Simulation summary

a regular N atom (as a self-trapping site) near the interface of SiO2 on Si3N4, 6.2 Å into the amorphous Si3N4 from interface 2, at a site bonded to 3 Si; hybrid DFT (HSE06) (remark: one site in one model; one charge is only metastable; the glass itself may hold the carrier; the carrier is trapped on other atoms nearby; this method missed its lab check); Franck–Condon (vertical) transition level from charge +1 to 0, above Ev of a-Si3N4 0.90 eV; ionic relaxation energy in charge state 0 after a vertical transition from charge state +1 0.93 eV; ΔQ between the relaxed geometries of charge states +1 and 0 1.4 amu^½ Å